crystal; space group; system; theory; result
ordered Ge0.25Si0.75O2; Pmmm, orthorhombic; shear strain of +0.75% between the [001] and [100] directions; GGA-PBEsol; lowest zone-centre optic mode frequency (negative when imaginary) 192.6 1/cm
BiSbSTe2; -; 2D sheet; HSE06@PBE; theoretical Eg^dir 1.384 eV
ordered In0.5Ga0.5N; P3m1, trigonal; uniaxial [1-100] strain of -1.5%; GFN1-xTB (tight binding); lowest zone-centre optic mode frequency (negative when imaginary) 78.60 1/cm
TiMo3Co8; P-4m2, tetragonal; in the unit cell of TiNb3Co8; GGA-PBEsol; "mean nearest-neighbour (NN) spacing 2.452 angstrom; mean distance between the molybdenum site and the 16 closest atoms 2.768 angstrom"